Simulation summary

## thermal Mo ALD on Mo(110) using MoH2(EtCp)2 followed by H2O, doses: 10 Pa for 2 s then 100 Pa for 10 s, with 5 s purges
a mean-field microkinetic model on RPBE//rev-vdW-DF2 (worse than guessing on published processes) results
remark: this model missed its lab check; the precursor already loosens a ligand as it lands; the model has no sink for the precursor's carbon, so any that stays limits growth; saturation is unsure, as dense layers rebuild the surface; no growth of Mo, with solid C favoured; that may be false, as this functional puts deposition too far uphill; the precursor alone deposits more if its residues can form a compound
net Mo growth per cycle (300 °C): 0.00 atoms/nm²

## WBe12 (space group I4/mmm), r2SCAN structure
HSE06 results
mean Fermi velocity: 8.99 ×10⁵ m/s

## gas-phase dissociative ionization e⁻ + MgH(iPr) → Mg(iPr)⁺ + H + 2 e⁻
ωB97M-V//ωB97X-D3(BJ) results
remark: not checked against measurements
thermochemical threshold energy at 0 K: 9.22 eV

## reaction WCl(OH)(g) + e⁻ → WCl(g) + OH⁺(g) + 2e⁻
PBE0-D3(BJ)//ωB97X-D3(BJ) results
remark: not checked against measurements; a ground state's spin is unsure
thermochemical threshold energy at 0 K: 17.69 eV

## a-SiO2 with an OH site density of 4.1 sites/nm², reaction O-H* + MoOCl4 → O-MoOCl3* + HCl at a full inhibitor layer of bis(dimethylamino)dimethylsilane (bound by SiMe2(NMe2)2 + H* → SiC4H12N* + C2H7N; 2.1 per nm²), less one molecule per cell,, at a gas pressure of 10 Pa, in a 1.45 nm² simulation cell
transition-state theory on optB88-vdW//r2SCAN+rVV10 results
remark: not checked against measurements; one patch of a glass that a learned potential made; the adsorbed precursor is ionized, so this holds only at about one per cell; the reference layer relaxed to a lower form; the slab has a lower form; with estimated vibrations
log10 of the net rate per site in s⁻¹, ignoring competing reactions (250 °C): -0.6
log10 of the net rate per site in s⁻¹, ignoring competing reactions (400 °C): -0.5
log10 of the net rate per site in s⁻¹, ignoring competing reactions (550 °C): -0.3

## HNMe2 adsorbed on Si0.5Ge0.5(100), with OH on each dimer's Si and H on its Ge, on alternate sides of the row, coverage 0.82 × 10¹⁴ cm⁻², molecular state
ωB97M-V//r2SCAN+rVV10 results
remark: not checked against measurements; one random arrangement of the alloy
adsorption energy (negative if bound): -0.75 eV

## reaction AlH(N(CH3)2)2* → Al(N(CH3)2)2* + H* on Al-terminated θ-CuAl2(001)
r2SCAN+rVV10//rev-vdW-DF2 results
remark: this method puts whole depositions too far uphill
reaction energy (each species adsorbed separately): 0.63 eV

## Si dangling bond (backed by two Si and one O) near the interface of SiO2 on Si(001) (model 3), at a depth of 0.8 Å in the Si from interface 2
HSE06 results
remark: one site in one model
net spin moment (charge state -1): 0.00 μB
length of the Si atom's shortest bond, to O (charge state -1): 1.681 Å
intrinsic atomic orbital (IAO) charge of the Si atom (charge state -1): 0.27 e

## interfacial Ge dangling bond (Si₂Ge back-bonds) at SiO2 on unstrained Si0.25Ge0.75(001), 0.9 Å into the Si0.25Ge0.75 from interface 1, total charge +1, reaction: Ge-H + H on an anion → bare Ge + H2
r2SCAN results
remark: one path at one site in one model; the reactants have a lower arrangement; the same calculation in HSE06 missed its lab check
energy of the initial state relative to the neutral dangling bond alone, H2 in the gas and a hole at the valence edge of Si0.25Ge0.75: 0.84 eV

## the Σ3 (7 7 -11)/(-5 -5 13)[1-10] asymmetric tilt grain boundary in fcc Al
r2SCAN results
shortest Al-Al distance: 2.65 Å

## monoclinic (P21/c) Hf0.5Zr0.5O2 with Ti on 25% of the cation sites, stress-free, one quasi-random Hf12Zr12Ti8O64 cell
r2SCAN results
remark: not checked against measurements
shortest edge of the pseudocubic cell: 5.057 Å
middle edge of the pseudocubic cell: 5.124 Å
longest edge of the pseudocubic cell: 5.278 Å

## gas-phase reaction RuCpMe(CO)2 → RuCpMe(CO) + CO
r2SCAN-D4//PBE0-D3(BJ) results
remark: this method missed its lab check
bond dissociation enthalpy at 298 K: 234.1 kJ/mol

## gas-phase ion-pair formation e⁻ + AlPhCl → AlCl⁻ + Ph⁺ + e⁻
PBE0-D3(BJ)//ωB97X-D3(BJ) results
remark: not checked against measurements
thermochemical threshold energy at 0 K: 9.95 eV

## Si(110) surface with all other surface sites capped by H, reaction SiHCl3(g) → SiCl3* + H* (dissociative adsorption) at two top atoms that surface each other across a trough (bare Si and bare Si), in-plane supercell area 1.25 nm²
HSE06-D3(BJ)//r2SCAN+rVV10 results
remark: r2SCAN+rVV10 missed its lab check on barriers
activation barrier (from the adsorbed state): 0.26 eV
transition-state energy (relative to the separated reactants): -0.25 eV
reverse barrier: 2.29 eV
overall barrier (largest rise from any state to a later one): 0.26 eV

## reaction of NH2OH with Si(OH)3(OSiF3) in water to give SiF3(ONH2) and Si(OH)4, 1 molar in pure water, molecules treated as undissociated, explicit solvent omitted
DLPNO-CCSD(T)/CBS//B3LYP-D4 plus ωB97M-V/SMD solvation results
remark: checked against only a few measurements
Gibbs energy of reaction at 25 °C: 18.3 kJ/mol

## Σ3 (111)[1-10] symmetric tilt CSL boundary in CsCl-type RhAl with Al substituted by Cl, solute coverage of one atom per 0.61 nm²
RPBE results
remark: not checked against measurements; the fracture surfaces are metastable
Rice-Wang change in the work of separation per solute atom (negative if embrittling) (solute at its most stable site on either fracture surface): -3.49 eV

## monoclinic (P21/c) ZrO2 with Mo on 6.25% of the cation sites and compensating vacancies on 3.12% of the cation sites, stress-free, one quasi-random Zr29Mo2O64 cell
LDA results
remark: not checked against measurements
energy relative to the polar Pca21 phase: -38.7 meV per formula unit

## bare TiN (100) substrate, N atom (bonded to 2 H and C, and to Ti of the surface) of intact adsorbed aniline, areal coverage of 0.86 per square nanometer
r2SCAN on r2SCAN+rVV10 geometries results
Bader charge of N (ground state): -1.29 e
Bader charge of N (with the core hole, counting its charge): -1.34 e
adsorbate's gain of Bader electrons with the core hole (which overstates the charge transfer): 0.78

## gas-phase ligand exchange NiCp2 + AlCl3 → NiCpCl + AlCpCl2
transition-state theory with Eckart tunneling on PBE0-D3(BJ)//ωB97X-D3(BJ) results
remark: not checked against measurements; in ωB97M-V at 300 °C it's limited by the products' separation, so only an upper bound; overstated, as the saddle lies below the reactants
log10 of the rate constant in cm³ molecule⁻¹ s⁻¹ (100 °C, high-pressure limit): -15.2
log10 of the rate constant in cm³ molecule⁻¹ s⁻¹ (200 °C, high-pressure limit): -13.7
log10 of the rate constant in cm³ molecule⁻¹ s⁻¹ (300 °C, high-pressure limit): -12.8
log10 of the rate constant in cm³ molecule⁻¹ s⁻¹ (400 °C, high-pressure limit): -12.5

## Ru (space group No. 194), substitutional W (W(Ru))
PBEsol + defect scattering theory results
residual resistivity in the dilute limit (averaged over directions): 1.53 μΩ cm per at.%

## gaseous SnCl3(NH2), name: amidotrichlorotin
ωB97M-V//ωB97X-D3(BJ) results
Cl 3p share of the extra electron's orbital in the relaxed anion: 41 %
Sn 5s share of the extra electron's orbital in the relaxed anion: 31 %
Sn 5p share of the extra electron's orbital in the relaxed anion: 20 %
root-mean-square radius of the extra electron's orbital in the relaxed anion: 2.2 Å

## reaction Pt(acac)* → Pt* + acac* on Pt(111), acac: acetylacetonate
optB88-vdW//rev-vdW-DF2 results
remark: this method puts whole depositions too far uphill
reaction energy (each species adsorbed separately): 0.70 eV

## GeCl(OH)2–OGeH3 + H2O (aqueous Ge–O cleavage, GeO2 cluster model), associative reaction in pure water with 3 more waters included explicitly
PBE0-D3(BJ)/SMD//B3LYP-D4 results
remark: this method missed its lab check; the change with temperature is unreliable
log10 of the Eyring rate per bond in s⁻¹ (80 °C, in pure water): 7.0
log10 of the Eyring rate per bond in s⁻¹ (160 °C, in pure water): 6.5

## one K atom on free-standing monolayer 1H-MoSe2 with one Se vacancy in the upper face, where it lands from below
r2SCAN+rVV10 results
Bader charge of K: 0.89 e
Hirshfeld moment of K: 0.00 μB
net spin moment: 1 μB
shortest K-Se distance: 3.19 Å

## gas-phase dissociation Si(vinyl)F2 → Si(vinyl)F + F
ωB97M-V//ωB97X-D3(BJ) results
remark: not checked against measurements
bond dissociation energy at 0 K: 4.87 eV

## monoclinic HfO2 (space group P21/c), F on O's site next to S on O's site, charge +1, on the O site with 3 Hf at 2.04 to 2.14 Å
r2SCAN results
remark: such values missed their lab check
initial-state O 1s binding-energy shift from the perfect crystal (one atom 3.6 Å from the defect's centre, the lower in value of 2 sorts there): -0.03 eV
initial-state O 1s binding-energy shift from the perfect crystal (one atom 3.6 Å from the defect's centre, the higher in value of 2 sorts there): 0.20 eV
initial-state O 1s binding-energy shift from the perfect crystal (one atom 3.7 Å from the defect's centre, the lower in value of 2 sorts there): 0.19 eV
initial-state O 1s binding-energy shift from the perfect crystal (one atom 3.7 Å from the defect's centre, the higher in value of 2 sorts there): 0.52 eV
initial-state O 1s binding-energy shift from the perfect crystal (one atom 3.9 Å from the defect's centre): 0.22 eV
initial-state O 1s binding-energy shift from the perfect crystal (one atom 4.4 Å from the defect's centre): 0.37 eV

## a free-standing (001) film of 5 cation layers cut from polar orthorhombic (Pca21) ZrO2, polar axis c, bare, faces named by its polarization as cut
r2SCAN on r2SCAN+rVV10 geometries results
remark: not checked against measurements
energy of the crystal that it was cut from relative to the bulk monoclinic (P21/c) phase: 50.0 meV per cation

## the gas-phase dissociation IrS2⁻ → IrS⁻ + S
ωB97M-V//ωB97X-D3(BJ) results
remark: not checked against measurements
dissociation energy at 0 K: 5.09 eV

## gaseous Nb(O)Me3⁻, doublet, anion of: trimethyloxoniobium
ωB97X-D3(BJ) results
Nb-O distance: 1.731 Å
shortest Nb-C distance (center to ligand): 2.229 Å
longest Nb-C distance (center to ligand): 2.260 Å
smallest C-Nb-C angle: 91 degrees
largest C-Nb-C angle: 113 degrees
smallest C-Nb-O angle: 106 degrees

## H interstitial in amorphous InGaZnO4 (cooling rate 3 K/ps), mean over 7 sites with 1 Ga + 1 Zn around the site, Fermi level at the conduction band minimum, against ½H2
HSE06 results
remark: a learned potential made the glass; not checked against measurements
formation energy (charge -1, counting only the hydride at -1): 1.21 eV

## the gas-phase dissociative electron attachment e⁻ + ZnI → Zn + I⁻
ωB97M-V//ωB97X-D3(BJ) results
remark: not checked against measurements
thermochemical threshold energy at 0 K: -1.94 eV

## Ni3Si (space group No. 221), (110)-oriented single crystal, current direction [001], completely diffuse boundary scattering at the surfaces
r2SCAN + a Boltzmann size-effect model results
remark: not checked against measurements; its bulk resistivity comes from a calculation that missed its lab check
thin-film resistivity at 295 K (5 nm thick): 57.6 μΩ cm
thin-film resistivity at 295 K (10 nm thick): 46.8 μΩ cm
thin-film resistivity at 295 K (20 nm thick): 41.0 μΩ cm